Simulation summary

RPBE ΔSCF on r²SCAN+rVV10 geometries run on clean, distorted cubic TaN(100) surface, surface Ta atom (bonded to 5 N, and to Cl of the adsorbate; 0.6 Å below the adsorbate-free surface's top heavy atom; one of 2 alike) beside intact adsorbed AlCl3, areal coverage of 0.65 per square nanometer (remark: its lab check passed, but had no case like this; the thin slab distorts; the surface is metastable, as it has a lower form; the slab is probably too thin, so it may be 0.4 eV off; its calibration, in a metal, may not carry over) finished: core-level Ta 4f7/2 binding energy (from the Fermi level, calibrated to one measured line) = 23.78 eV
PBEsol ΔSCF on r²SCAN+rVV10 geometries run on amorphous InGaZnO4 with 6.9 OH per nm², Ta atom (bonded to 5 Cl, and to O of the surface) of intact adsorbed TaCl5, coverage 0.86 per nm² (remark: its lab check passed, but had no case like this; one small patch, and a learned potential made the glass; the surface is metastable, as it has a lower form; its calibration, in a metal, may not carry over; at best metastable, as a reacted form is lower; a bond of the surface opens; less sure, as electrons probably drifted into a level that the hole pulls down; less sure for a transition metal in a compound) finished: core-level Ta 4f7/2 binding energy (from the vacuum level of the adsorbate-free surface, calibrated to one measured line) = 30.73 eV